{"formula": "reaction MoCl₂(NH₂)(g) + e⁻ → MoCl(NH₂)(g) + Cl⁻(g)", "xc": "B2GP-PLYP-D3(BJ)//ωB97X-D3(BJ)", "remark": "not checked against measurements", "thermochemical threshold energy at 0 K [eV]": 0.72}
{"formula": "α-cristobalite SiO2(101) with 4.9 single silanols per nm²", "case": "reaction O-AlEt2* + H2O + H2O → O-AlEt(OH)* + C2H6 + H2O (co-reactant's ligand exchange; following O-H* + AlEt3 → O-AlEt2* + C2H6; the grafted Al is bonded to one O and one OH of the surface), 1.63 nm² cell", "xc": "RPBE//r²SCAN+rVV10", "remark": "not checked against measurements", "co-adsorption energy of both molecules before reaction (negative if bound) [eV]": -0.94, "reaction energy (from the separated reactants to the separated products) [eV]": -2.07, "reaction energy (from the separated reactants to the adsorbed products, before desorption) [eV]": -2.48, "desorption energy of both gaseous products [eV]": 0.41}
{"formula": "reaction Ti(N(CH3)2)* + H* → Ti* + HN(CH3)2* on Si-terminated C49-TiSi2(021) (axes a < c < b)", "xc": "rev-vdW-DF2", "remark": "this method missed its lab check", "activation barrier from the separately adsorbed reactants [eV]": 2.02}
{"formula": "InGaZnO₄ (amorphous)", "case": "Ga atom (bonded to 4 O; 3.77 Å from the defect) at an O vacancy (charge +2; the missing O was bonded to 1 In and 2 Zn; nearest metals In at 2.2 Å, Zn at 2.4 Å, Zn at 2.5 Å, Ga at 2.7 Å and Ga at 2.8 Å)", "xc": "r²SCAN", "remark": "not checked against measurements; a learned potential made the glass; without the cell's charged background, about 0.2 eV higher per unit of positive charge; with the core hole its sign may differ", "initial-state Ga 1s binding-energy shift (relative to its element's mean in the defect-free film) [eV]": 0.55, "initial-state Ga 1s binding-energy shift (relative to the same atom without the defect) [eV]": 0.17}
{"formula": "Si(100) 2×1 with both atoms of every dimer bearing one Cl", "case": "etch step Cl2(g) → Cl (held as an anion, near the surface but with no covalent bond to it) + Cl (on the site's own Si and its neighbour Ge), with the surface's Si-Ge (the named bond) parted (the first reaction of Cl2 near the Si-Ge dimer bond of (*Ge)2(*GeCl)SiCl; Ge in place of three of the site's Si neighbours), A = 1.18 nm² per surface cell", "xc": "r²SCAN+rVV10", "zero-point correction to the activation barrier (from the adsorbed state) [eV]": -0.01, "zero-point correction to the transition-state energy (relative to the separated reactants) [eV]": 0.00, "zero-point correction to the adsorption energy before reaction [eV]": 0.01, "zero-point correction to the reaction energy (from the separated reactants to the product) [eV]": 0.03}
{"formula": "elementary step SiClF₂* + * → SiF₂* + Cl* on TaSi₂(10-12) with Si termination", "xc": "optB88-vdW//rev-vdW-DF2", "remark": "the same calculation in rev-vdW-DF2 missed its lab check", "activation barrier from the adsorbed reactant [eV]": 0.29}
{"formula": "pair of neutral He and Pd atoms in vacuum", "case": "lowest-energy electronic solution found, vs. two non-interacting atoms", "xc": "scalar-relativistic LDA", "remark": "not checked against measurements", "interaction energy (0.07 Å apart) [eV]": 10768.3, "interaction energy (0.1 Å apart) [eV]": 6254.7, "interaction energy (0.125 Å apart) [eV]": 4313.1, "interaction energy (0.15 Å apart) [eV]": 3125.0, "interaction energy (0.2 Å apart) [eV]": 1835.6, "interaction energy (0.25 Å apart) [eV]": 1191.4}
{"formula": "Ni₂Si in the amorphous state", "case": "melt-quenched, static structure", "xc": "r²SCAN + Kubo-Greenwood on PBEsol geometries", "remark": "this method missed its lab check on glasses; a learned potential made the glass", "residual resistivity [μΩ cm]": 125}
{"formula": "Nb-substituted InGaZnO₄ (R3m, 11.1% of the Ga sublattice, 1.4×10²¹ cm⁻³)", "case": "layered Ga/Zn ordering, periodically repeated neutral impurities of Cs symmetry, r2SCAN lattice of the pure host crystal, spin-orbit coupling not included", "xc": "r²SCAN", "remark": "not checked against measurements; another form is close in energy, and other methods may prefer it", "dopant scattering potential for electrons (rms matrix element times cell volume, between states 0.73 Å⁻¹ apart and 1.51 eV from the band edge) [eV Å³]": 52}
{"formula": "2H-MoS2 (P63/mmc) with P on 6.25% of the S sites (2.3×10²¹ cm⁻³)", "case": "bulk layered crystal, periodic array of neutral dopants, at the undoped r2SCAN+rVV10 lattice, no spin-orbit coupling", "xc": "TASK on r²SCAN+rVV10 geometries", "remark": "the same calculation in HSE06 missed its lab check; the band edge that is followed isn't the host's outermost in this method", "calculated change in the band gap on doping (between the host-like band edges) [eV]": -0.294}
{"formula": "SeO₂(OH) → SeO₂ + OH (gas phase)", "xc": "r²SCAN-D4//ωB97X-D3(BJ)", "remark": "not checked against measurements", "bond dissociation energy at 0 K [eV]": 1.21}
{"formula": "outward hydrogen transport at the (100)-oriented copper surface", "case": "1.7 H nm⁻², initial state: lowest-energy site 2.15–4.3 Å deep, final state: lowest-energy site ≤ 2.15 Å deep", "xc": "RPBE on rescaled rev-vdW-DF2 geometries", "overall barrier (without zero-point energy) [eV]": 0.38}
{"formula": "wurtzite GaN", "case": "interstitial Zn (Znᵢ) diffusion, path: the lowest for long-range travel within one plane, charge +2", "xc": "GGA-PBEsol", "remark": "not checked against measurements", "migration barrier [eV]": 1.01}
{"formula": "wet-etch step in which HCl(aq) cleaves the Ga-O bond of Ga(OH)₂(H₂O)-OSn(OH)₃ (a cluster standing in for IGZO, ITO or another oxide of In, Ga, Zn or Sn)", "case": "1 M pre-complexed etchant, +3 explicit H2O, new metal-ligand bond forms first", "xc": "PBE0-D3(BJ)/SMD//B3LYP-D4", "remark": "this method missed its lab check; the change with temperature is unreliable; the vibrations don't confirm a saddle; the metal has fewer neighbors than in many solids, so may react far more easily than its film; the metal may hold too few waters; ωB97M-V's barriers on metals are below measured ones; forms with a further bridge, which can be much lower, were left out", "log10 of the Eyring rate per bond in s⁻¹ (80 °C, 1 mol/L of preassociated etchant)": 9.4}
{"formula": "initially bare MgO(100) after substitution of 2.8 O per nm², each by 2 Cl", "case": "removal of one surface atom as MgCl2(g), A = 1.41 nm² per surface cell", "xc": "rev-vdW-DF2//r²SCAN+rVV10", "remark": "not checked against measurements; a rebuilt layer, which a real surface needn't reach; an upper bound", "removal energy (at the easiest site found, with any ligands taken from the surface) [eV]": 2.18}
{"formula": "amorphous In-Ga-Zn-O (In:Ga:Zn = 1:3:6)", "case": "Zn atom (neighbours O at 1.90, 2.13, 2.15 and 2.41 Å; nearest metal Ga at 2.72 Å; 1.62 Å from the defect) at an O vacancy (charge +1; the missing O was bonded to 1 Ga and 2 Zn; nearest metals Zn at 1.6 Å, Ga at 1.8 Å, Zn at 2.4 Å, Zn at 2.6 Å and Ga at 2.8 Å)", "xc": "HSE06 on r²SCAN geometries", "remark": "not checked against measurements; a learned potential made the glass; the isotropic part lacks core polarization; this form is never the stable one in HSE06", "isotropic ⁶⁷Zn hyperfine coupling [MHz]": 207, "principal ⁶⁷Zn hyperfine value (smallest in size) [MHz]": 197, "principal ⁶⁷Zn hyperfine value (middle in size) [MHz]": 201, "principal ⁶⁷Zn hyperfine value (largest in size) [MHz]": 222}